- Ge6Si5C [Pm]: r2SCAN DOS near E_F (about ±0.4 eV) 0.052 states/eV per atom
- Ga2IrHf5 [Fmmm], Zr_Hf center (6-fold site), 1 out of 20: optB88-vdW DOS near E_F (about ±0.4 eV) 1.025 states/eV per atom